Computed values

Q: What does r²SCAN give for cleavage through a sheet of In on Ir sites in the (111) plane of Ir (Fm-3m) (3.91 In per nm² or 1 per 4 primitive cells of the plane, neutral cell, cut between atomic planes 2.22 Å apart)?
A: The rigid decohesion energy at an opening of 0.25 Å is 0.490 J m⁻², the rigid decohesion energy at an opening of 0.45 Å is 1.203 J m⁻², the rigid decohesion energy at an opening of 0.65 Å is 1.922 J m⁻², the rigid decohesion energy at an opening of 0.9 Å is 2.685 J m⁻², the rigid decohesion energy at an opening of 1.4 Å is 3.672 J m⁻² and the rigid decohesion energy at an opening of 2.2 Å is 4.307 J m⁻².

Task: estimate the HSE06 on r2SCAN geometries result for an O atom (bonded to 4 Zn; 2.13 Å from the defect) at an O vacancy with one H 3.9 Å away (charge -1; as H on metal; the missing O was bonded to 4 Zn; the metals nearest to the vacant site are Zn at 1.6 Å, Zn at 1.8 Å, Zn at 1.9 Å, Zn at 2.1 Å and Zn at 2.9 Å) in amorphous Ga-Zn oxide (Ga:Zn = 1:2) (remark: such values missed their lab check; a learned potential made the glass; it may ionize in a larger cell; metals trap two of the electrons, and in HSE06 such forms are almost never as stable as charge +1).
Answer: ¹⁷O quadrupole coupling C_Q (eQV_zz/h) 0.44 MHz

Q: What does harmonic transition-state theory on r2SCAN+rVV10//rev-vdW-DF2 give for the surface reaction H2O2(ads) + Cl(ads) → OOH(ads) + HCl(ads) on Mo(110) bearing 8.9 preadsorbed Cl per nm² (cell cross-section 1.12 nm^2) (remark: the same calculation in rev-vdW-DF2 missed its lab check on clean surfaces' barriers; an adsorbed state may be short-lived; only a state on top of the layer, and a chemisorbed one may have been missed; the saddle has no imaginary mode on a rigid slab; the layer rearranges into a higher form than its reference, and a lower one may exist; may be too fast, as any rise to the separated fragments isn't counted; a reactant or product has no intact minimum)?
A: The base-10 logarithm of the per-site forward rate constant in s⁻¹ at 200 °C and unit coverages is 4.3, the base-10 logarithm of the per-site forward rate constant in s⁻¹ at 300 °C and unit coverages is 5.4 and the base-10 logarithm of the per-site forward rate constant in s⁻¹ at 400 °C and unit coverages is 6.1.

Task: estimate the r2SCAN+rVV10//rev-vdW-DF2 result for RuOF4 on the (0001) surface of ruthenium precovered with 4.9 C2H5 species per nm² (cell cross-section 1.02 nm^2) (remark: the same calculation in rev-vdW-DF2 missed its lab check on clean surfaces; the layer has a lower arrangement that the search missed; the search may have missed a lower arrangement of the layer).
Answer: ΔE_ads (negative for stable adsorption) -5.60 eV and coverage-induced change in adsorption energy from the clean surface (positive if weaker) -0.20 eV

Q: What does PBEsol on HSE06 geometries give for the (O_C–V_C) defect complex in diamond (C) (charge +1, spin 1/2, about Cs symmetry, nucleus: C with 4 C at 1.54 to 1.56 Å, 4.4 Å from the atom with the most spin) (remark: may be spin-contaminated)?
A: The carbon-13 contact hyperfine coupling is -6.91 MHz, the b(¹³C) (where A∥ = a + 2b) is -1.43 MHz and the site spin magnetisation (Voronoi-cell integration) is -0.012 electrons.

Task: estimate the HISS result for Ca on Ga's site in beta-Ga2O3 (C2/m) (on the Ga site with 6 O neighbours at a mean 2.00 Å, net spin 1 μB at charge 0 and 0 μB at charge -1) (remark: this method missed its lab check).
Answer: transition level ε(0/−) measured from the VBM 1.39 eV and transition level ε(0/−) measured down from the CBM 4.00 eV

Q: What does r2SCAN with semicore states give for an In atom (bonded to 4 O at 2.01 to 2.15 Å) in amorphous In-Zn-O with In:Zn = 1:1 (quenched, defect-free, sample ID 7) (remark: such values missed their lab check, which had only other elements; a learned potential made the glass)?
A: The ¹¹⁵In NMR quadrupolar coupling parameter C_Q is 304 MHz.

Q: What does r²SCAN give for N_C near the interface of SiO2 with the polar (0001) and (000-1) faces of 4H-SiC (interface 1: SiO2 on Si-face 4H-SiC(0001), depth in SiC: 3.9 Å, nearest neighbors of site: 4 Si) (remark: one site in one model; one charge is only metastable; a charge may be bound only by the small cell; the same calculation in HSE06 missed its lab check)?
A: The position of the +1/0 charge transition level relative to the valence-band maximum of 4H-SiC is 2.81 eV and the position of the 0/-1 charge transition level relative to the valence-band maximum of 4H-SiC is 2.65 eV.

Task: estimate the RPBE//r2SCAN+rVV10 result for the reaction HF(g) → HF(surface, split or whole) on GaN(0001) with F:Ga(top) = 3:4 after 1.9 HF per nm² have adsorbed (1.05 nm^2 surface supercell) (remark: not checked against measurements; a rebuilt layer, which a real surface needn't reach; the polar slab has an unscreened field).
Answer: mean energy of reaction for building up this coverage from zero -0.91 eV and interval-averaged reaction energy (coverage from 1.0/nm² to the current coverage) -1.36 eV

Task: estimate the r2SCAN+rVV10 result for one Ne atom in GeSe2 glass (at one cell's bottleneck, in a ring of 11 Ge and 11 Se atoms, centred 2.49 Å from the nearest atom of the undisturbed glass, closest contact Ne to Se 2.75 Å, at the transition state) (remark: a learned potential made the glass; the top is approximate, as no saddle converged).
Answer: highest harmonic frequency from the guest-only partial Hessian 210 1/cm and 2nd highest harmonic frequency of the guest (host atoms fixed) 90 1/cm

Q: What does r2SCAN+rVV10 give for Sn_4/θ-TaN(0001) with 1 ML NH occupying the next N sites (prior to any reaction with the substrate) (remark: this method missed its lab check; a lower flat form between the capping groups may have been missed; the program warned about an electronic state; the slab's magnetism may be an artefact; an idealized termination)?
A: The E(heaped or upright) − E(flat-lying) is -0.09 eV.

Task: estimate the r2SCAN+rVV10 result for the ligand transfer F* + AlCl(CH3)2 → Cl* + AlF(CH3)2, which hands Cl to a top Pb atom (originally bonded to 7 F) on β-PbF2(111) (1.35 nm² cell) (remark: not checked against measurements; may include a rearrangement of the surface).
Answer: ΔE_rxn (separated reactants → separated products) -0.70 eV

Task: estimate the r²SCAN result for an O atom (bonded to 2 Ga and 1 Zn; 3.44 Å from the defect) at two interstitial H from a split H2 (charge 0; as one H on metal and a hydroxyl; the metals nearest to either H are Ga at 1.6 Å, Ga at 2.4 Å, Ga at 2.5 Å, Zn at 2.8 Å and Ga at 3.0 Å) in amorphous Ga-Zn oxide (Ga:Zn = 5:1) (remark: not checked against measurements; a learned potential made the glass; with the core hole its sign may differ).
Answer: initial-state chemical shift of the O 1s binding energy from its mean in the defect-free film 0.75 eV and initial-state O 1s core-level binding energy shift relative to the same atom in the defect-free structure 0.40 eV

Q: What does transition-state theory on RPBE//r2SCAN+rVV10 give for the etch step H(g) → H (on the site's own C), with the surface's Si-C (the named bond) parted, which frees CH4 (the first reaction of H• near the C-Si back bond of (*Si)CH3; once the site has reacted with 2 H2) on H-terminated 4H-SiC(000-1) (one H per surface C atom) (supercell cross-section 0.98 nm²) (remark: r2SCAN+rVV10 missed its lab check on barriers; another bond may react more easily; on the hexagonally stacked one of this polytype's two terraces; semilocal DFT tends to lower or remove radicals' barriers)?
A: The log₁₀[r(1 Torr, 25 °C)/s⁻¹] for reaction from the gas phase (r per free site) is 1.0, the log₁₀[r(1 Torr, 250 °C)/s⁻¹] for reaction from the gas phase (r per free site) is 2.9 and the log₁₀[r(1 Torr, 600 °C)/s⁻¹] for reaction from the gas phase (r per free site) is 3.9.

Q: What does transition-state theory on r2SCAN+rVV10 give for isolated Mn_ad on Cu(100) (biaxial tension, ε = 1.5%) (remark: not checked against measurements; the prefactor is assumed, and may be tenfold off)?
A: The per-path rate constant for adatom exchange with a surface atom at 25 °C is 0.039 s⁻¹, the per-path rate constant for adatom exchange with a surface atom at 100 °C is 25 s⁻¹, the per-path rate constant for adatom exchange with a surface atom at 250 °C is 39000 s⁻¹ and the per-path rate constant for adatom exchange with a surface atom at 400 °C is 2.3e+06 s⁻¹.

Q: What does TASK give for N on O's site with added F near the interface of amorphous Al2O3 on amorphous InGaZnO4 (0.2 Å into the amorphous InGaZnO4 from interface 1) (remark: one site in one model; a metastable level in HSE06; includes a wider rearrangement of the stack; an unsure charge correction; its depth differs with its charge; the same calculation in HSE06 missed its lab check)?
A: The trap energy ET − EV for the +6/+5 transition, with respect to the a-InGaZnO4 valence band is 1.17 eV.

Task: estimate the r²SCAN result for an O atom (bonded to 1 In and 2 Ga; 3.09 Å from the defect) at an O vacancy (charge +2; the missing O was bonded to 1 In and 2 Ga; nearest metals Ga at 2.1 Å, In at 2.2 Å, Ga at 2.6 Å, Ga at 2.8 Å and In at 3.6 Å) in amorphous In-Ga oxide (In:Ga = 2:1) (remark: such values missed their lab check; a learned potential made the glass; includes a lasting rearrangement of the glass).
Answer: ¹⁷O quadrupole coupling C_Q (eQV_zz/h) 6.09 MHz and EFG asymmetry parameter η 0.25

Task: estimate the r2SCAN+rVV10 result for a C atom (in C3CoO3; bonded to O and Co, and to Ti of the surface; one of 2 alike) of reacted Co(CO)3(NO) (split into C3CoO3 (on Si and Ti), N (on Si and Ti) and O (on Si and Ti)) on clean (001) face of TiSi2 in the C54 structure (adsorbate coverage of 0.64 per nm²) (remark: the thin slab distorts; the surface is metastable, as it has a lower form; other products may be lower).
Answer: d(C–O) 1.15 Å, d(C–Co) 1.75 Å, bond length between adsorbate C and surface Ti 2.74 Å and height h above the top non-H atom of the adsorbate-free slab 2.6 Å

Task: estimate the HSE06-D3(BJ)//r2SCAN+rVV10 result for the reaction Fe(hfac)* + Hhfac(g) → Fe(hfac)2* + H* (on O) at a top Fe atom (originally bonded to 5 O) on bare (01-12) surface of α-Fe2O3 (1.35 nm^2 surface supercell) (remark: not checked against measurements; a state may be metastable; crowded by its periodic images).
Answer: reaction energy of ligand uptake -0.94 eV

Task: estimate the r²SCAN result for the (Cl_O–V_Al) defect complex in corundum (Al2O3) (energetically preferred configuration in each charge state) (remark: not checked against measurements).
Answer: relaxation volume in charge state -2 with the Fermi level at the valence band maximum 11.1 Å3, ΔV_rel (q = -2, EF = EC) -4.8 Å3, strain derivative of the defect formation energy, dE_f/dε, for biaxial tension in the (001) plane, q = -2, EF at the VBM -413 meV/%, rate of change of the formation energy with uniaxial-stress tensile strain along [100], q = -2, Fermi energy at the valence band edge, lowest value over orientations -186 meV/% and formation energy change per unit tensile strain under [100] uniaxial stress, highest value over orientations, q = -2, EF at the valence band maximum -69 meV/%

Task: estimate the r2SCAN+rVV10 result for O3 on unpassivated TiC(100) (intact molecule, surface coverage 0.82 nm^-2) (remark: at best metastable, as a reacted form is lower in r2SCAN+rVV10).
Answer: net charge of the adsorbed species by Bader partitioning -0.93 e and ΔWF on adsorption 0.65 eV

Task: estimate the LDA result for sphalerite-type Al0.67Sc0.33N with 4.17% Si occupancy of the cation sites and 4.17% C occupancy of the anion sites (σ = 0, single SQS configuration, Al30Sc16Si2C2N46) (remark: the same calculation in HSE06 missed its lab check).
Answer: calculated energy gap (counting any defect levels) 2.16 eV

Q: What does optB86b-vdW on r2SCAN geometries give for Si interstitial migration in hexagonal NbB2 (#191) (remark: not checked against measurements)?
A: The migration energy in the (001) plane is 3.36 eV, the upper bound on the 3D migration barrier is 3.36 eV, the formation energy of the highest transition state for Si migration, referenced to bulk Si is 10.91 eV, the energy of the true interstitial relative to the lowest-energy configuration, in which it occupies a host site is 2.88 eV and the activation energy for migration as a true interstitial, with no stop on a host atom's site is 0.49 eV.

Task: estimate the LAK on r2SCAN geometries result for O-site-doped In2O3 (Ia-3) with [S]/([S] + [O]) = 2.08% (9.5×10²⁰ cm⁻³) (periodic neutral impurities, r2SCAN lattice of the undoped host, spin-orbit coupling neglected) (remark: not checked against measurements).
Answer: free carriers per dopant in the host bands 0.00

Q: What does r2SCAN ΔSCF on r2SCAN+rVV10 geometries give for a surface W atom (bonded to H and 10 W; level with the adsorbate-free surface's top heavy atom; one of 2 alike) beside the adsorbed product of the step C5H5* → C5H4* + H* (earlier: Cp is adsorbed alone) on bare W(110) (coverage 0.88 per nm²) (remark: its lab check passed, but had no case like this; the product may have lower forms)?
A: The EB(W 4f7/2) (EF = 0, calibrated to one experimental line) is 31.19 eV, the binding energy offset of the tungsten 4f7/2 photoemission peak from the substrate's own peak is -0.20 eV, the initial-state W 4f7/2 chemical shift referenced to the substrate signal is -0.05 eV and the final-state (screening) contribution to the W 4f7/2 binding energy shift from the substrate line is -0.15 eV.

Q: What does PBEsol ΔSCF on r2SCAN geometries give for F_O in wurtzite BeO (charge -1, atom: Be with 3 O at 1.65 to 1.67 Å and 3 Be at 2.06 to 2.17 Å, 2.8 Å from the defect) (remark: such values missed their lab check, which had only other elements)?
A: The ΔBE(Be 1s) vs. defect-free bulk is -1.96 eV.

Q: What does PBEsol ΔSCF on HSE06 geometries give for an Al atom (bonded to 4 O at 1.74 to 1.84 Å; 2.8 Å from the defect's centre; 2.8 Å into the amorphous Al2O3 from the interface) at an O vacancy (charge +2; 4.3 Å into the amorphous Al2O3 from the interface) in a stack of Al2O3-on-silicon system with (001) substrate orientation (remark: atoms' shifts narrowly missed their lab check; one small model of the interface; includes a wider rearrangement of the stack; an unsure alignment; the frozen core made Al's shifts 12% off in test molecules)?
A: The ΔBE(Al 2p) vs. the interior mean of defect-free amorphous Al2O3 is 0.32 eV, the initial-state term of the Al 2p XPS chemical shift, measured from the mean peak position within the amorphous Al2O3 layer of the model without the defect is 0.45 eV and the core-hole relaxation contribution to the Al 2p chemical shift vs. the defect-free a-Al2O3 interior average is -0.13 eV.

Q: What does r2SCAN+rVV10//rev-vdW-DF2 give for the reaction AlH(CH3)2* → AlH(CH3)* + CH3* on Al-terminated RuAl(100) precovered with 1.9 dmbd per nm² (1.61 nm² cell, dmbd: 2,3-dimethylbutadiene) (remark: the same calculation in rev-vdW-DF2 missed its lab check on clean surfaces' barriers; the clean surface's cell may differ in width)?
A: The transition-state destabilisation relative to the clean surface, both energies referenced to the gas (positive = less stable) is 0.28 eV.

Q: What does r2SCAN+rVV10 give for polar orthorhombic (Pca21) ZrO2 (pinned to the (101) surface mesh of the polar phase at +1% biaxial strain, own lowest-energy film orientation)?
A: The mean qB(Zr) is 2.69 e and the mean qB(O) is -1.35 e.

Q: What does r2SCAN+rVV10 give for the ligand transfer F* + SiCl4 → Cl* + SiFCl3, which hands Cl to a top In atom (originally bonded to 6 F; already with 2 Cl in place of as many F) on InF3(01-12) (1.17 nm^2 surface supercell) (remark: this method missed its lab check on barriers; a higher saddle may lie on the way; other bonds change too; the saddle covers only a later part of the step; the saddle covers only part of the step)?
A: The reverse reaction barrier with the products still adsorbed is 1.82 eV.

Task: estimate the HSE06-D3(BJ)//r2SCAN+rVV10 with a ωB97M-V cluster correction result for the etch step (*N)2(*NH)Ti(NH2) + HF(g) → (*N)2(*NH)TiF + NH3(g) (HF replacing NH2; Ti in place of the reacting Si atom) on NH2/NH-terminated β-Si3N4(0001) (6.0 NH2/nm², 6.0 NH/nm²) (supercell cross-section 1.50 nm²) (remark: r2SCAN+rVV10 missed its lab check on barriers; a higher saddle may lie on the way; the saddle covers only a later part of the step).
Answer: reaction barrier relative to the initial structure of the pathway 0.04 eV, TS energy relative to isolated reactants -1.26 eV and overall reaction barrier, taken as the greatest climb from any state to a later one on the energy profile including desorption 0.21 eV

Q: What does LAK on r2SCAN geometries give for an O atom (bonded to 3 In; to 4 In without the defect; 3.67 Å from the defect) at interstitial H (charge -1; as a hydroxyl; nearest metals Ga at 2.4 Å, In at 2.7 Å, In at 2.7 Å, In at 2.9 Å and In at 3.1 Å) in amorphous mixed oxide of indium, gallium and zinc in the atomic proportions 4:1:1 (remark: such values missed their lab check; a learned potential made the glass; metals trap two of the electrons, and in HSE06 such forms are almost never as stable as charge +1; includes a lasting rearrangement of the glass)?
A: The ¹⁷O quadrupole coupling C_Q (eQV_zz/h) is 3.33 MHz.